Q: What does PBEsol give for a (110)-oriented surface of La4RuAu intermetallic in C2/c, no. 15 (13.9 Å slab)?
A: The surface energy per unit area is 0.73 J m-2.

Task: estimate the HSE06 result for a (11-20)-oriented surface of AuCu2Sn3 intermetallic in R-3, no. 148 (3.6 Å slab).
Answer: work function 4.38 eV

Task: estimate the r²SCAN result for a (010)-oriented surface of In2CrTeO8 in Cmmm, no. 65 (10.3 Å slab).
Answer: total magnetic moment per atom 0.17 μB/atom

Q: What does HISS give for neutral interstitial N (N_i) in Zr2MnPt9 intermetallic in P4/mmm, no. 123 (supercell size: 24 atoms) (remark: doubtful: the result may have an error that comes from the set-up or the analysis)?
A: The largest on-site spin moment is 4.081 Bohr magnetons.

Q: What does r²SCAN+SOC give for a (11-20)-oriented surface of In5P4As in R-3m, no. 166 (5.8 Å slab)?
A: The DOS near EF (about ±0.2 eV) is 0.603 states/eV per atom.

Q: What does r²SCAN give for a (001) slab of VMo intermetallic (approx. thickness: 12 Å, orientation: {100} (parent cubic basis), substitution: Re for outermost Mo)?
A: The work function is 4.18 eV.

Task: estimate the vdW-DF-cx result for neutral Ti on the Cr site (TiCr) in Cr2TiO4 (chromium titanium oxide) in C2/c, no. 15 (supercell size: 28 atoms).
Answer: cell spin magnetic moment 2.066 Bohr magnetons and largest on-site spin moment 3.356 Bohr magnetons

Task: estimate the PET-OMat-S (machine-learned potential) result for BaCaSrFeO6 in I-4, no. 82.
Answer: atomic volume 14.5 Å³ per atom

Task: estimate the PBEsol result for Fe3Co4Ni5 intermetallic in P2/m, no. 10.
Answer: lattice parameter a 4.932 Å, b-axis lattice constant 3.477 Å and unit-cell edge length c 7.766 Å

Q: What does PBEsol give for FeRhCoGa intermetallic in F-43m, no. 216?
A: The lattice parameter a is 5.818 Å.

Q: What does optB86b-vdW give for neutral interstitial Ar (Ar_i) in SrSn2Te3 (strontium tin telluride) in Pmc2_1, no. 26 (supercell size: 24 atoms)?
A: The calculated largest eigenvalue gap in the neighborhood of the Fermi level is 0.554 eV and the calculated HOMO-LUMO energy gap ΔEHL is 0.554 eV.

Q: What does r²SCAN give for a neutral missing Pt atom (VPt) (site 4 of 5) in NbMoPt14 intermetallic in P4/mmm, no. 123 (supercell size: 32 atoms)?
A: The average outward movement of the atoms coordinating the defect site is -0.070 Å and the max. displacement of host atoms is 0.081 Å.

Task: estimate the r²SCAN result for V2MoSi (vanadium molybdenum silicide) in P4_2/mmc, no. 131 (remark: doubtful: the average over energy may be far from the value at the Fermi level itself, and can even change the other way).
Answer: DOS near EF (about ±0.4 eV) 0.743 states/eV per atom

Task: estimate the PBEsol result for TaW2Mo intermetallic in P4mm, no. 99.
Answer: DOS near EF (about ±0.4 eV) 0.439 states/eV per atom

Task: estimate the r²SCAN+SOC result for a Pb-on-Sn substitution (PbSn) (4-fold site) in La2Rh4GaSn3 intermetallic in C222, no. 21 (site fraction 1/9).
Answer: DOS near EF (about ±0.4 eV) 0.660 states/eV per atom

Task: estimate the HISS result for a (100)-oriented surface of orthorhombic perovskite scandium aluminate (10.4 Å slab).
Answer: calculated bandgap 5.69 eV

Task: estimate the GFN1-xTB (tight binding) result for Ti8C6SbAs in P2/m, no. 10.
Answer: atomic volume 11.0 Å³ per atom

Task: estimate the HSE06 result for a (100) slab of FeCo2Pt intermetallic (~7 Å thick, outermost Fe replaced by Mn).
Answer: total magnetic moment per atom 2.05 μB/atom

Q: What does BEEF-vdW give for a (110)-oriented surface of Sc4CoNi3 intermetallic in P4/mmm, no. 123 (11.0 Å slab)?
A: The calculated bandgap is 0.00 eV.

Task: estimate the r²SCAN result for a Pt-on-Sn substitution (PtSn) in zeta′-Au5Sn (25% Pt doping).
Answer: lattice parameter a 5.086 Å, unit-cell edge length c 14.53 Å, average distance from the dopant site to its 12 nearest neighbors 2.903 Å and per-atom volume change ΔV/V0 -1.734 %

Task: estimate the MS0 result for neutral Se on the Ga site (SeGa) in YGaSe2 (yttrium gallium selenide) in R-3m, no. 166 (28-atom supercell, referenced to the pure elements).
Answer: E_form 2.49 eV

Task: estimate the HSE06 result for neutral interstitial C (C_i) in Sr8AuAs5 (strontium gold arsenide) in I-4, no. 82 (supercell size: 28 atoms).
Answer: calculated largest eigenvalue gap in the neighborhood of the Fermi level 0.851 eV and calculated HOMO-LUMO energy gap ΔEHL 0.851 eV

Q: What does LDA give for Ca2Mg3Ag intermetallic in P6_3/mmc, no. 194 (remark: doubtful: it includes the strain energy of another functional's geometry)?
A: The enthalpy of formation is -0.19 eV per atom.

Task: estimate the HSE06 result for a S-on-Te substitution (STe) in LaTlSeTe in R3m, no. 160 (25% S doping).
Answer: lattice parameter a 4.489 Å, unit-cell edge length c 23.70 Å, average distance from the dopant site to its 6 nearest neighbors 3.296 Å and per-atom volume change ΔV/V0 -2.449 %

Q: What does HSE06 give for a neutral missing S atom (VS) (site 2 of 4) in Mg3Zn3S4Se2 in Cm, no. 8 (supercell size: 36 atoms)?
A: The calculated largest eigenvalue gap in the neighborhood of the Fermi level is 2.118 eV and the calculated HOMO-LUMO energy gap ΔEHL is 2.118 eV.

Q: What does LDA give for a (100)-oriented surface of CsSrBi intermetallic in P4/nmm, no. 129 (11.4 Å slab)?
A: The IP is 3.08 eV.

Task: estimate the LDA result for a Ga-on-In substitution (GaIn) in InSn intermetallic in P-6m2, no. 187 (site fraction 1/18) (remark: doubtful).
Answer: DOS near EF (about ±0.4 eV) 0.498 states/eV per atom

Q: What does HISS give for B3N2P in I-4m2, no. 119 (remark: doubtful)?
A: The hole eff. mass (directional harmonic avg.) is 0.297 m_0.

Q: What does MACE-MPA-0 (machine-learned potential) give for Ca3Pd2As4 in C2/m?
A: The atomic volume is 22.1 Å³ per atom.

Task: estimate the HISS result for a (11-20)-oriented surface of InGa4P5 (indium gallium phosphide) in R3m, no. 160 (5.9 Å slab).
Answer: calculated minimum direct band gap 1.554 eV

Task: estimate the r²SCAN result for a (100)-oriented surface of BaIrPtGa2 intermetallic in P4/nmm, no. 129 (4.4 Å slab).
Answer: surface energy per unit area 0.98 J m-2

Q: What does HSE06 give for a (100)-oriented surface of HfTi3P2 (hafnium titanium phosphide) in I4mm, no. 107 (7.2 Å slab) (remark: doubtful: it includes the strain energy of another functional's geometry)?
A: The surface energy per unit area is 2.16 J m-2.